crystal & space group & case & method & remark & b(⁹¹Zr) (axial hf coupling, A∥ = a + 2b) [MHz] \\
\hline
monoclinic zirconium dioxide & - & niobium-scandium pair (NbZr–ScZr), charge +1, spin 1/2, about C1 symmetry, nucleus: Zr with 7 O at 2.04 to 2.27 Å, 2.18 Å from the atom with the most spin & DD-PBE0 on HSE06 geometries & a lower, rearranged state exists; the isotropic part lacks core polarization & 0.44 \\
HfZrO₄ (HZO) & Pc & magnesium-vacancy pair (MgHf–VO), polar orthorhombic phase, Hf and Zr in alternate (001) planes, charge +1, spin 1/2, on the O site with 2 Hf and 1 Zr at a mean 2.11 Å, about C1 symmetry, nucleus: Zr with 7 O at 2.10 to 2.22 Å, 2.15 Å from the atom with the most spin & r2SCAN on HSE06 geometries & this charge is never the stable one; the isotropic part lacks core polarization; in a test radical the isotropic part was over 25% off the all-electron value & 0.53 \\